HSE06 hybrid DFT predicts that rhombohedral Lu₂TeS in R3m, no. 160 has a formation energy of -1.70 eV/atom.
WC predicts that tetragonal CaIn₂As in P4/mmm, no. 123 has a formation energy of -0.51 eV/atom.
DFT-LDA predicts that monoclinic SrCaZr₃O₈ in Cm, no. 8 (remark: doubtful: it includes the strain energy of another functional's geometry) has a formation energy of -3.72 eV/atom.
DFT (PBEsol) predicts that rhombohedral CaLa₂MnO₆ in R3̄, no. 148 has a formation energy of -2.98 eV/atom.
MS1 gives B4 MgS a formation energy of -1.58 eV/atom. Measurements on MgS (Fm-3m) find a formation enthalpy of -346 kJ/mol (298.15 K).
SevenNet-0 (machine-learned potential) predicts that ScAuIn in P-62m has a formation energy of -0.66 eV/atom.
DFT (PBEsol) gives orthorhombic RhCu₆ in Fmmm, no. 69 a formation energy of 0.08 eV/atom.
r2SCAN meta-GGA predicts that monoclinic Ag₂HgSnS₂Se₂ in C2, no. 5 has a formation energy of -0.29 eV/atom.
r2SCAN meta-GGA gives LiAlTi2O6 in Pmm2 a formation energy of -2.95 eV/atom.
OFR2 gives MoNi3Si5 in P3m1 (remark: doubtful: it includes the strain energy of another functional's geometry) a formation energy of -0.29 eV/atom.
r2SCAN meta-GGA predicts that Mg4Sc5Ni in P4/mmm has a formation energy of -0.13 eV/atom.
HSE06 hybrid DFT gives Sr2RuAlO6 in Fm-3m (remark: not the ground state) a formation energy of -2.45 eV/atom.
r2SCAN meta-GGA predicts that rhombohedral PtCoSi₄ in R3̄m, no. 166 has a formation energy of -0.42 eV/atom.
HSE06 hybrid DFT predicts that trigonal Ta₃MoW₂C₃ in P3m1, no. 156 has a formation energy of -0.43 eV/atom.
AM05 gives orthorhombic Co₃PtCu₂ in Amm2, no. 38 (remark: doubtful: it includes the strain energy of another functional's geometry) a formation energy of 0.07 eV/atom.
HSE06 hybrid DFT predicts that monoclinic NaAlSiO₄ in C2, no. 5 has a formation energy of -2.86 eV/atom. When NaAlSiO4 (phase not stated) is measured, the formation enthalpy is -2094.7 kJ/mol (298 K).
MACE-MPA-0 (machine-learned potential) predicts that orthorhombic W₃MoSi₈ in Cmmm, no. 65 has a formation energy of -0.40 eV/atom.
r2SCAN meta-GGA predicts that trigonal Co₂In₃ in P3̄m1, no. 164 has a formation energy of 0.08 eV/atom.
optB88-vdW gives hexagonal MgHfTe₂ in P6₃/mmc, no. 194 a formation energy of -0.67 eV/atom.
BEEF-vdW predicts that rhombohedral Y₂Fe₁₇ in R3̄m, no. 166 (remark: doubtful: it includes the strain energy of another functional's geometry) has a formation energy of 0.04 eV/atom.
r2SCAN meta-GGA gives orthorhombic La₂OsRhSi₄ in Amm2, no. 38 a formation energy of -0.91 eV/atom.
DFT (PBEsol) gives Hg2MgZn3S6 in Pm a formation energy of -0.67 eV/atom.
DFT (PBEsol) predicts that Pd8Si2Bi in C2/m has a formation energy of -0.54 eV/atom.
MACE-MPA-0 (machine-learned potential) predicts that monoclinic Ni₅InCu₄Bi₂ in Cm, no. 8 has a formation energy of 0.09 eV/atom.